Calculated properties

compound & symmetry & case & theory & remark & result \\
\hline
the gas-phase ion-pair formation e⁻ + Mo(EtCp)(CO)2 → Mo(CO)2⁺ + EtCp⁻ + e⁻ & - & - & B2GP-PLYP-D3(BJ)//ωB97X-D3(BJ) & not checked against measurements & thermochemical threshold energy at 0 K 10.05 eV \\
monoclinic (P21/c) ZrO2 with Y on 12.5% of the cation sites and F on 6.25% of the anion sites & - & stress-free, one quasi-random Zr28Y4O60F4 cell & r2SCAN & - & mean static permittivity (at fixed strain) 19.0; lowest principal static permittivity (at fixed strain) 16.3; middle principal static permittivity (at fixed strain) 19.9; highest principal static permittivity (at fixed strain) 20.7 \\
gaseous Fe(C4H6)(CO)3 & - & name: (butadiene)tricarbonyliron & ωB97X-D3(BJ) & - & shortest Fe-C distance (center to ligand) 1.781 Å; longest Fe-C distance (center to ligand) 2.074 Å; smallest C-Fe-C angle 93 degrees; largest C-Fe-C angle 102 degrees; smallest C-Fe-C4H6 angle 115 degrees; largest C-Fe-C4H6 angle 121 degrees \\
α-cristobalite SiO2(101) surface with a single-silanol density of 4.9 nm⁻² & - & reaction O-MoCl4* + N2H4 → O-MoCl3(NHNH2)* + HCl (co-reactant's ligand exchange; following O-H* + MoCl5 → O-MoCl4* + HCl; the grafted Mo is bonded to one O of the surface), surface supercell of 1.63 nm² & HSE06-D3(BJ)//r2SCAN+rVV10 with a ωB97M-V cluster correction & r2SCAN+rVV10 missed its lab check on barriers; a lower path may exist & activation barrier (from the adsorbed state) 1.57 eV; transition-state energy (relative to the separated reactants) -0.09 eV \\
a-Ga2O3 & - & O atom (bonded to 3 Ga; 2.70 Å from the defect) at an O vacancy (charge 0; the missing O was bonded to 3 Ga; nearest metals Ga at 1.3 Å, Ga at 1.8 Å, Ga at 1.9 Å, Ga at 3.2 Å and Ga at 3.4 Å) & LAK on r2SCAN geometries & such values missed their lab check; a learned potential made the glass; includes a lasting rearrangement of the glass & quadrupole coupling C_Q of ¹⁷O 4.83 MHz \\
the aqueous cleavage of the Ge-O bond of Ge(OH)3-OH by HF with H3O⁺ & - & 3 further explicit waters, etchant at 1 mol/L, its parts already together, associative path & PBE0-D3(BJ)/SMD//B3LYP-D4 & this method missed its lab check; in ωB97M-V/SMD it lies below a neighboring minimum, so is no barrier from that side & Gibbs energy of the second transition state relative to the separated reactants (H transfer, 25 °C) 14.3 kJ/mol \\
cubic titanium nitride (TiN) & Fm-3m & free-standing 0.94 nm diameter [111] nanowire, 54 atoms per unit cell, composition Ti27N27 & RPBE on rescaled r2SCAN geometries & not checked against measurements & excess energy over the bulk crystal (0 K) 0.632 eV/atom; excess energy per nominal surface area (0 K) 2.47 J/m² \\
reaction MoH2Cp2* → MoH2(Cp)* + (Cp)* on Mo(110) precovered with 11.4 H per nm² & - & A = 1.75 nm² & harmonic transition-state theory on rev-vdW-DF2 & this method missed its lab check on clean surfaces' barriers; an adsorbed state may be short-lived; may be too fast, as any rise to the separated fragments isn't counted & log10 of the forward rate constant in s⁻¹ (200 °C) 12.0; log10 of the forward rate constant in s⁻¹ (300 °C) 12.1; log10 of the forward rate constant in s⁻¹ (400 °C) 12.1 \\
B in place of one Al atom 2.1 Å below the Al/Ru-terminated RuAl(110) surface & - & - & r2SCAN+rVV10 on rescaled rev-vdW-DF2 geometries & the same calculation in rev-vdW-DF2 missed its lab check on pure metals; the slab may have a lower magnetic state & substitution energy (B taken from gaseous BH3 minus 3/2 H2, Al returned to solid Al) 1.01 eV; segregation energy (from the like site 4.2 Å deep, negative if this site is favored) -0.15 eV \\
Cu(111) with adsorbed CH3N(C)CH3 & - & - & rev-vdW-DF2 & - & net Bader charge on the adsorbate -0.21 e; work function change on adsorption (one adsorbate per 0.9 nm²) -1.28 eV; highest harmonic wavenumber of the adsorbate 3044 cm-1 \\
the aqueous cleavage of the Si-O bond of SiF2-O in the ring SiF2O(SiH2O)2 (a cluster model of strained SiO2) by HF with H3O⁺ & - & 3 further explicit waters, etchant at 1 mol/L, its parts already together, associative path & ωB97M-V/C-PCM//B3LYP-D4 & this method missed its lab check; the change with temperature is unreliable & log10 of the Eyring rate per bond in s⁻¹ (80 °C, 1 mol/L of preassociated etchant) -1.2 \\
the gas-phase reaction TaCl4(NHMe) → TaHCl4 + HN=CH2 & - & - & ωB97M-V//PBE0-D3(BJ) & not checked against measurements; the saddle lies below the separated products & activation enthalpy at 298 K (one step) 179.9 kJ/mol; Gibbs energy of activation at 298 K and 1 bar (one step) 185 kJ/mol; Gibbs energy of activation at 500 K and 1 bar (one step) 187 kJ/mol; Gibbs energy of activation at 700 K and 1 bar (one step) 190 kJ/mol \\
4H-SiC & - & complex of a Cl substitutional on C and interstitial O, 4H polytype, charge 0, spin 1/2, on the quasi-cubic site of C, about Cs symmetry, nucleus: C with 4 Si at 1.85 to 1.89 Å, 1.85 Å from the atom with the most spin, mean of 2 alike & HSE06 & - & principal ¹³C hyperfine value (smallest in size) 57.1 MHz; principal ¹³C hyperfine value (middle in size) 57.8 MHz; principal ¹³C hyperfine value (largest in size) 63.2 MHz; core-polarization part of the isotropic ¹³C hyperfine coupling 0.22 MHz \\
ZrSiO4 & I41/amd & vacancy of O, charge 0, atom: Si with 3 O at 1.67 to 1.68 Å, 1.4 Å from the defect & HSE06 ΔSCF on r2SCAN geometries & such values missed their lab check; the frozen core may make Si's shifts 10 to 20% too large & core-level Si 2p binding-energy shift (relative to the perfect crystal) -1.15 eV \\
β-Si3N4(0001) with a mixed termination of 6.0 NH2 nm⁻² and 6.0 NH nm⁻² & - & etch step (*N)2(*NH)Si(OH) + HF(g) + H2O(g) → (*N)2SiF(OH)···*NH2 + H2O(g) (HF adding across the Si-N back bond (to *NH), with H2O as the proton's relay), in-plane cell area of 1.50 nm² & rev-vdW-DF2//r2SCAN+rVV10 & r2SCAN+rVV10 missed its lab check on barriers & activation barrier (from the adsorbed state) 1.24 eV; transition-state energy (relative to the separated reactants) 0.01 eV; reverse barrier (from an intermediate) 0.71 eV \\
monoclinic HfO2(001) slab supported on non-crystalline SiO2 & - & O atom (bonded to 3 Hf at 2.04 to 2.13 Å; 2.6 Å from the defect's centre; 4.5 Å into the monoclinic HfO2 from the interface) at interstitial H (charge -1; 4.5 Å into the monoclinic HfO2 from the interface) in a stack & r2SCAN ΔSCF on HSE06 geometries & atoms' shifts narrowly missed their lab check; one small model of the interface & core-level O 1s binding-energy shift (relative to the same atom without the defect) -0.24 eV \\